First-principles data

| Compound | System | Theory | Remark | Result |
|---|---|---|---|---|
| gaseous SeCl(SH) | name: chloro(sulfanyl)selenium | PBE0-D3(BJ)//ωB97X-D3(BJ) | not checked against measurements | ionisation energy (vertical) 9.22 eV; adiabatic IP 8.85 eV; vertical EA 0.51 eV; adiabatic electron affinity Eea 1.87 eV; VDE of the anion 3.34 eV |
| gaseous ZrCl2(OH)2 | name: dichlorodihydroxozirconium | r²SCAN-D4//ωB97X-D3(BJ) | not checked against measurements | ionisation energy (vertical) 10.64 eV; adiabatic IP 10.32 eV; adiabatic electron affinity Eea 0.51 eV; VDE of the anion 1.62 eV |